Task: estimate the LDA on r2SCAN+rVV10 geometries result for a short-circuited capacitor of tetragonal P4mm PbZr$_{0.5}$Ti$_{0.5}$O$_3$(001) with Co-terminated CoAl(001) electrodes (17 cation planes thick, ending in (Zr,Ti)O2, ordered alloy, CsCl-type CoAl strained to fit the film, abrupt single-domain model) (remark: not checked against measurements; sensitive to spin; a band edge is near the Fermi level in r2SCAN+rVV10, so carriers may spill into the film).
Answer: E$_z$ in the film (+z along the out-of-plane polarization) -3.3 MV/cm

Q: What does PBEsol in Quantum ESPRESSO on r2SCAN+rVV10 geometries give for a shorted capacitor of tetragonal (P4mm) BaTiO3 (001) between TiC(001) electrodes (17 cation planes thick, ending in BaO, rock-salt TiC strained to fit the film, abrupt single-domain model) (remark: not checked against measurements; the electrode is strained by up to 8.2%; carriers spilled into the film in r2SCAN+rVV10, so barriers and fields reflect a pinned band edge, not the interface)?
A: The E$_z$ in the film (+z along the out-of-plane polarization) is 0.7 MV/cm.